When an O-on-N substitution complexed with a Hf-on-Al substitution in w-aluminum nitride (charge +1, spin 1/2, about C1 symmetry, nucleus: O with 3 Al at 1.86 to 2.02 Å and 1 Hf at 2.13 Å, part of the defect, 2.13 Å from the atom with the most spin) is calculated with r²SCAN on HSE06 geometries (remark: in a test radical the isotropic part was over 25% off the all-electron value), the isotropic ¹⁷O hyperfine coupling a is -76.7 MHz and the axial ¹⁷O hyperfine coupling b (A∥ = a + 2b) is -10.2 MHz. When an O atom (bonded to 1 Ga and 3 Zn; 3.32 Å from the defect) at interstitial H (charge -1; as a hydroxyl; nearest metals Zn at 2.4 Å, Zn at 2.5 Å, Ga at 2.6 Å, Zn at 2.7 Å and Ga at 3.2 Å) in a-GaZnO (Ga:Zn = 1:2) is calculated with HSE06 on r²SCAN geometries (remark: such values missed their lab check; a learned potential made the glass; the structure isn't a minimum in HSE06; metals trap two of the electrons, and in HSE06 such forms are almost never as stable as charge +1; includes a lasting rearrangement of the glass), the quadrupole coupling C_Q of ¹⁷O is -2.92 MHz. We ran r²SCAN on As-site Ga near the Al2O3/GaAs(001) interface with arsenic-terminated GaAs (1.5 Å into the GaAs from interface 2, the lower As-terminated (001) face of GaAs against Al2O3, at a site bonded to 1 Al + 1 As + 2 Ga) (remark: one site in one model; shallow levels aren't counted; includes a wider rearrangement of the stack) and found that its stable charge with the Fermi level at the VBM of GaAs is 2 e and its stable charge with the Fermi level at the CBM of GaAs is -2 e. When a Co-on-Mg substitution in rocksalt magnesia (net spin moment: 0 μB for charge +1, 1 μB for charge 0, metastable defect configuration for charge 0) is calculated with HSE06 (remark: the spin is unsure; a lower electronic state was found; a real capture probably passes through an excited state; such barriers missed their lab check, and real ones can be far lower), the Marcus capture barrier (electron capture at charge +1) is 0.97 eV, the classical capture barrier from the configuration-coordinate curves (hole capture at charge 0) is 0.19 eV and the Marcus capture barrier (hole capture at charge 0) is 0.13 eV. When a C atom (bonded to 3 H and C; one of 9 alike) of intact adsorbed Ta(NtBu)(NEt2)3 on Ru(0001) (clean surface) (coverage = 0.63/nm2) is calculated with r²SCAN on r²SCAN+rVV10 geometries, the Bader charge of C (ground state) is 0.01 e and the range of the initial-state C 1s shifts over the like atoms (highest less lowest) is 0.60 eV. We ran r²SCAN on HSE06 geometries on C on N's site next to C on N's site in BN [F-43m] (charge +1, spin 1/2, about C2v symmetry, nucleus: B with 4 N at 1.56 to 1.57 Å, 2.82 Å from the atom with the most spin) and found that its quadrupole coupling eQVzz/h of ¹¹B is -0.11 MHz and its net spin on the atom (in its Voronoi cell) is -0.003 electrons. We ran r²SCAN+rVV10 on zinc blende GaN co-doped with 16.7% Be and 16.7% Ti on the cation sites (0 GPa, Ga32Be8Ti8N48 quasirandom supercell, single configuration) (remark: not checked against measurements) and found that its lattice constant a is 4.426 Å. We ran HSE06//r²SCAN+rVV10 on an isolated Ga adatom on Cl-passivated Si(111) with one Cl per top-layer Si atom (remark: the same calculation in r2SCAN+rVV10 missed its lab check on barriers; the program warned about an electronic state; may depend on the cell and k-mesh) and found that its hopping diffusion barrier in the easiest direction is 0.137 eV. We ran rev-vdW-DF2 on the reaction Ir(hfac)(CO)2(g) + NH3(g) → Ir(s) + 2 CF3CHO(g) + HCN(g) + 2 CO(g) + 1/2 H2(g) (hfac: hexafluoroacetylacetonate) (remark: this method missed its lab check, putting depositions too far uphill) and found that its electronic reaction energy is 4.14 eV, its reaction free energy with each gas at 1 bar (200 °C) is 0.94 eV, its reaction free energy with each gas at 1 bar (300 °C) is 0.36 eV and its reaction free energy with each gas at 1 bar (400 °C) is -0.22 eV. We ran r²SCAN on a Si dangling bond (backed by three Si, a centre of the Pb family) near the interface of SiO2 on Si(001) (model 2) (1.2 Å into the Si from interface 2, total charge 0, reaction: Si-H + NH3 → Si-NH2 + H2) (remark: one path at one site in one model; the bonds that change differ from those named; not checked against measurements) and found that its forward barrier is 1.99 eV. When F on O's site in ZnInGaO4 [R3m] (ordered model, (1 Ga + 3 Zn)-coordinated O site, charge +1) is calculated with PBEsol (partly with r²SCAN force constants) + T-matrix (remark: not checked against measurements; the defect's scattering is probably a little low; a charged defect's resonance can depend on the cell's size; the real, disordered material conducts heat much less well), the lowest resonant phonon-scattering frequency (sharp or broad, from the scattering phase shifts) is 2.2 THz. When interstitial Mo in Si2CN4 [Aea2] is calculated with HSE06 (remark: a lower state may be missing; less sure for a partly filled d or f shell; the carriers may be the host's own; a charge may not be stable; the host's gap may be too narrow; this method missed its lab check), the transition level above valence band (-1/-2) is 5.02 eV and the transition level below conduction band (-1/-2) is 0.76 eV.